First-principles data

crystal	symmetry	method	result
monoclinic Y4Ge2SeS	No. 10	r²SCAN	interband ε2 (3 eV) 8.1; interband ε2 (5 eV) 7.4
tetragonal Ti3CuLa2Ca2O12	No. 123	r²SCAN	volume 12.3 Å³/atom
Ba2ScTaS6	R-3m	r²SCAN	mean Bader charge (Ba) 1.58 e; mean Bader charge (Sc) 1.83 e; mean Bader charge (Ta) 2.25 e; mean Bader charge (S) -1.21 e
hexagonal Mn6CaGe6	No. 191	r²SCAN	quadrupole coupling size (Mn) 37.9 MHz; highest NQR line (Mn) 10.7 MHz